Computed values

| Crystal | Space group | Theory | V/N [Å³ per atom] |
|---|---|---|---|
| monoclinic ordered HgS0.25Se0.75 | C2/m, No. 12 | MACE-MPA-0 (machine-learned potential) | 24.0 |